{"compound": "reaction cyclo[C(CH₂CH₃)(SiI₃)CHCHCHCH]* → cyclo[C(CH₂CH₃)(SiI₂)CHCHCHCH]* + I* on Ni/Si-terminated NiSi(010) (axes b < a < c)", "method": "harmonic transition-state theory on optB88-vdW//rev-vdW-DF2", "remark": "the same calculation in rev-vdW-DF2 missed its lab check on barriers; the surface itself rearranges; further bonds break past the saddle", "log10 of the forward rate constant in s⁻¹ (200 °C)": 8.6, "log10 of the forward rate constant in s⁻¹ (300 °C)": 9.5, "log10 of the forward rate constant in s⁻¹ (400 °C)": 10.1, "log10 of the backward rate constant in s⁻¹ (300 °C, per site at unit coverages)": -7.0, "log10 of the reaction probability per collision from the gas (300 °C)": 0.0}
{"compound": "Si₃H₈* → SiH₃SiH₂SiH₂* + H* on Cl-precovered, Si-terminated TaSi₂(101̄2) (9.2 Cl/nm²)", "system": "surface cell area 1.53 nm²", "method": "harmonic transition-state theory on rev-vdW-DF2", "remark": "this method missed its lab check on clean surfaces' barriers; the surface itself rearranges; an adsorbed state may be short-lived; it may split as it lands; the layer has a lower arrangement that the search missed; the layer rearranges into a higher form than its reference, and a lower one may exist; may include a further rebuilding of the surface; the layer is metastable; getting through the layer probably has a higher barrier", "log10 of the forward rate constant in s⁻¹ (200 °C)": 1.3, "log10 of the forward rate constant in s⁻¹ (300 °C)": 2.9, "log10 of the forward rate constant in s⁻¹ (400 °C)": 4.1}
{"compound": "reaction Ti(CH3CH(CH3)O)3* → Ti(CH3CH(CH3)O)2* + CH3CH(CH3)O* on Si/Ti-terminated C54-TiSi2(131) (axes a < b < c)", "method": "harmonic transition-state theory on RPBE//rev-vdW-DF2", "remark": "the barrier may be too low, as DFT didn't follow the whole path", "log10 of the forward rate constant in s⁻¹ (200 °C)": -2.7, "log10 of the forward rate constant in s⁻¹ (300 °C)": -0.1, "log10 of the forward rate constant in s⁻¹ (400 °C)": 1.8, "log10 of the backward rate constant in s⁻¹ (300 °C, per site at unit coverages)": 1.6}
{"compound": "Rh(acac)(CO)₂(a) → Rh(CH₃C(O)CHC(CH₂)O)(CO)₂(a) + H(a) over Rh(111) with 15.9 nm⁻² of preadsorbed Zn", "system": "1.57 nm² cell, acac: acetylacetonate", "method": "harmonic transition-state theory on r2SCAN+rVV10//rev-vdW-DF2", "remark": "the same calculation in rev-vdW-DF2 missed its lab check on clean surfaces' barriers; the slab's lower magnetic state isn't used; may be too fast, as any rise to the separated fragments isn't counted", "log10 of the forward rate constant in s⁻¹ (200 °C)": 0.4, "log10 of the forward rate constant in s⁻¹ (300 °C)": 2.4, "log10 of the forward rate constant in s⁻¹ (400 °C)": 3.8, "log10 of the reaction probability per collision from the gas (300 °C)": -5.6}